Calculated properties

NiVF6 (space group R-3, No. 148), lattice parameters set to NiWF6 values by r²SCAN (remark: doubtful: the run may have ended in a false, metastable or unconverged electronic or spin state; without LO-TO splitting) -> highest-frequency Γ mode without LO–TO splitting 626 1/cm
ZrAl2 (zirconium dialuminide) (space group P6/mmm, No. 191) by r²SCAN (remark: without LO-TO splitting) -> highest-frequency Γ mode without LO–TO splitting 414 1/cm
CuInS2 (copper indium sulfide) (space group R3m, No. 160) by GGA-PBEsol -> length of lattice vector a 3.883 Å, c-axis length 19.05 Å, crystallographic density D_x 4.855 g/cm^3, ⟨d_NN⟩ 2.328 Å; vs measured: CuInS2 (roquesite, I-42d): density = 4.74 g/cm³ (X-ray density)
ZnTl2Se4 (space group P-42m, No. 111) by HSE -> electron band mass 0.10 m0
CaMg5As4 (space group P-3m1, No. 164), (10-10) plane strained biaxially by -1.5% by MACE-MPA-0 (machine-learned potential) -> energy difference ΔE with respect to the unstrained lattice 2.632 meV atom⁻¹, mean in-plane stress σ_∥ (positive = tensile) -1.282 GPa
Pd2CuSn4 (space group R-3m), +1.6% biaxial strain in the (10-10) plane, other dimensions held by GGA-PBEsol -> average DOS within approximately ±0.2 eV of the Fermi level 0.385 states/eV per atom, energy difference ΔE with respect to the unstrained lattice 6.695 meV atom⁻¹, mean in-plane stress σ_∥ (positive = tensile) 3.122 GPa
Dy4Pt4BiSb3 (space group P-43m, No. 215) by r²SCAN -> E_f -1.18 eV per atom
LaIn4AgS8 (space group R3m, No. 160) by PET-OMAD-S (machine-learned potential) -> v_t (polycrystal) 1.673 km s⁻¹, Debye temperature Θ_D from the average sound velocity 196.2 K
Ir6Zn3ZrAl2 (space group Immm, No. 71), (100) plane strained biaxially by -1.5% by HSE -> mean atomic volume 13.9 Å3/atom
Ba2ScO3F (space group P4/nmm), on the lattice of Ba2YO3F by HSE -> calculated electronic band gap 5.27 eV
Mg2PtRhCu4 (space group I4/mmm, No. 139) by GGA-PBEsol -> bulk modulus K 147 GPa
CsLi2N (space group P1, No. 1) by DFT-LDA -> electron band mass 0.22 m0
Fe5Li (space group P4/mmm, No. 123) by HSE -> average DOS within approximately ±0.2 eV of the Fermi level 0.460 states/eV per atom, spin polarisation near the Fermi level -51.06 %, maximum local spin moment 3.207 μB
In4AlPSb4 (space group R3m, No. 160), lattice parameters set to Ga4AlPSb4 values by HSE (remark: doubtful) -> calculated lowest direct bandgap 0.287 eV
RbGaH4 (space group F-43m, No. 216), (111) plane strained biaxially by +1% by TASK -> calculated lowest direct bandgap 7.273 eV
RaSr2Se3 (space group P-3m1, No. 164) by r²SCAN -> directional harmonic mean hole mass ⟨1/m_h*⟩⁻¹ 0.560 m0
LaInSi (space group P63/mmc) by GGA-PBEsol -> average DOS within approximately ±0.2 eV of the Fermi level 0.275 states/eV per atom
Mg2Ru3In (space group Cmmm, No. 65) by HSE -> mean atomic volume 15.5 Å3/atom
Ti2W5 (space group R-3m, No. 166) by r²SCAN -> calculated electronic band gap 0.00 eV
Mo5CuAl2 (space group P-4m2, No. 115) by HSE -> calculated electronic band gap 0.00 eV
CaZnOS (space group P63mc), +1.5% uniaxial strain along [11-20], other dimensions held by r2SCAN+D3(BJ) -> lowest zone-centre optic mode frequency (negative when imaginary) 69.85 1/cm, average high-frequency dielectric constant 4.447, n_avg (long-wavelength limit, mean over directions) 2.109
Ga3Al2N4Sb (space group R3m, No. 160) by r²SCAN -> crystallographic density D_x 5.173 g/cm^3, ⟨d_NN⟩ 1.997 Å, length of lattice vector a 3.134 Å, c-axis length 49.91 Å, ⟨d_NN⟩ (N site, 4-fold coordination) 1.923 Å
CsScS2 (space group P-3m1, No. 164) by r²SCAN -> directional harmonic mean hole mass ⟨1/m_h*⟩⁻¹ 0.537 m0
NbFeIr6 (space group P-6m2, No. 187) by GGA-PBEsol (remark: not the ground state) -> mixing energy relative to NbIr3 and FeIr3 in the P63/mmc structure 32.37 meV atom⁻¹, isotropic Poisson ratio (VRH) 0.278, polycrystalline longitudinal sound velocity 5.372 km s⁻¹, v_t (polycrystal) 2.981 km s⁻¹, Debye temperature Θ_D from the average sound velocity 409.4 K
Sb2Te2Se (space group P21/m, No. 11) by HSE -> electron band mass 0.18 m0
Al2PSb (space group R3m, No. 160) by GGA-PBEsol -> mean atomic volume 24.6 Å3/atom
LiInP (space group P-3m1) by HSE -> electron band mass 0.33 m0
MgHg3ZnS5 (space group R3m, No. 160) by r²SCAN -> E_f -0.64 eV per atom
ScCuCoGa (space group F-43m, No. 216) by HSE (remark: doubtful: a missing or small moment may come from starting with too little spin, or none) -> E_f -0.19 eV per atom
Rb4AuI3 (space group Cmmm, No. 65), P = 2 GPa by GGA-PBEsol -> lowest zone-centre optic mode frequency (negative when imaginary) 11.34 1/cm, average high-frequency dielectric constant 3.338, n_avg (long-wavelength limit, mean over directions) 1.827
In3AlGaSb5 (space group Cm, No. 8) by PET-MAD-S 1.6+D3(BJ) (machine-learned potential) -> Voigt–Reuss–Hill shear modulus 23.04 GPa, E_VRH 59.31 GPa, max. Γ phonon freq. (computed cell) 306.1 1/cm, mixing energy relative to In3Ga2Sb5 and In3Al2Sb5 in the Cm structure 0.562 meV atom⁻¹, isotropic Poisson ratio (VRH) 0.287, calculated Vickers hardness (empirical relation) 3.479 GPa
SrMg3S4 (space group Cmmm, No. 65) by BEEF-vdW -> bulk modulus K 65 GPa